| Formula | Space group | System | Theory | Remark | Lowest Γ-point phonon frequency excluding acoustic modes (imaginary reported as negative) [1/cm] |
|---|---|---|---|---|---|
| Al2Cu2Ni | R3m, no. 160 | - | EAM (force field) | doubtful: it relaxed to a cell whose proportions differ from the given one's by over 8% | 47.70 |
| YRbOTe | Pmm2, no. 25 | -0.75% biaxial strain in the (001) plane | PET-OMat-S+D3(BJ) (machine-learned potential) | - | 50.70 |
| ordered Al0.5In0.5CuO2 | P-3m1, no. 164 | -1.6% biaxial strain in the (0001) plane | DFT (PBEsol) | - | 48.62 |
| ordered Sc0.6Ga0.4N | I4/mmm, no. 139 | on the lattice of Sc3In2N5 | PET-OMAD-S (machine-learned potential) | - | -118.9 |
| Nb3ZrO8 | Pmmm, no. 47 | - | MACE-MPA-0 (machine-learned potential) | - | 40.91 |
| BaC8 | Fddd, no. 70 | - | PET-OMAD-S (machine-learned potential) | - | -214.6 |
| HfTi4N5 | R-3m | - | GFN1-xTB (tight binding) | - | 81.40 |
| ScBN2 | R3m, no. 160 | - | PET-OMAD-S (machine-learned potential) | - | -109.1 |
| hexagonal lutetium disilicide | - | +1.5% biaxial strain in the (0001) plane | MACE-MPA-0 (machine-learned potential) | - | 146.9 |
| RhFe3 | Fm-3m, no. 225 | on the lattice of Fe3Al | MACE-MPA-0 (machine-learned potential) | - | 210.4 |
| NaK5Se3 | P-62m, no. 189 | - | PET-OMAD-S (machine-learned potential) | - | -31.00 |
| SnSi4Ge5 | Imm2 | - | MACE-MPA-0 (machine-learned potential) | - | 61.56 |
| Ta2Nb3N5 | P-6m2 | -1.5% biaxial strain in the (0001) plane | DFT (r2SCAN) | - | 94.67 |
| In3Al2N2Sb3 | Imm2 | - | PET-OMat-S (machine-learned potential) | - | 10.78 |
| NbInC2 | P63mc, no. 186 | - | RPBE | - | 57.32 |
| PbCdCs2Br6 | Fm-3m, no. 225 | - | PET-MAD-S 1.6 (machine-learned potential) | - | -35.25 |